Computed values

Compound & Space group & System & Theory & Remark & Result \\
\hline
rhombohedral trinickel disulphide & R32 & - & PBE & - & average DOS within approximately ±0.2 eV of the Fermi level 0.423 states/eV per atom \\
tetragonal Ca2Au2Pb & P4/mbm & As on the Pb site, site fraction 1/6 & rSCAN & - & average DOS within approximately ±0.4 eV of the Fermi level 0.378 states/eV per atom \\
orthorhombic ordered W0.25Mo0.75S2 & Pmm2 & neutral missing S atom (site 2 of 4), relative to the pure elements, supercell of 24 atoms & PET-OMat-S (machine-learned potential) & doubtful: it includes the strain energy of another functional's geometry & ΔE_f 2.77 eV \\
tetrataenite (NiFe) & - & (1 0 1) surface plane, 10.3 Å thick & PBE & - & surface energy σ 2.14 J/m² \\
rhombohedral LiCrSSe(11-20) surface & R3m & 7.2 Å thick & PBE & - & magnetic moment per atom 0.75 μB per atom \\
Cu3Sn & - & thin film exposing the (0001) face, thickness ≈ 9 Å, Ga substituted for the outermost Sn & PBE & - & nearest-neighbor distance averaged over all atoms 2.623 Å; thickness between the outermost atoms 6.478 Å; shortest interatomic distance between a substituted site and the remainder of the film 2.738 Å \\
Ge2Sb2S2Te3 & Cm & - & PET-MAD-S 1.6 (machine-learned potential) & - & V/N 30.1 A^3/atom \\
MgPtO2 & R-3m & (11-20) surface, 5.9 Å film & PBE & - & work function φ 4.68 eV \\
GaCl2 & Pnna & (001) surface, 9.5 Å film & WC & doubtful: it includes the strain energy of another functional's geometry & surface energy σ 0.09 J/m² \\
Ge5Si & Imm2 & (100) surface, 8.0 Å film, hydrogen-capped & PBEsol & - & calculated energy gap 1.09 eV \\
orthorhombic MoAl2(0 1 0) surface & Cmmm & 18.2 Å thick & LDA & doubtful: it includes the strain energy of another functional's geometry & surface energy σ 2.18 J/m² \\
rock-salt ZrN & Fm-3m & neutral Zr vacancy, 32-atom cell, Zr-rich & WC & doubtful: it includes the strain energy of another functional's geometry & ΔE_f 3.68 eV \\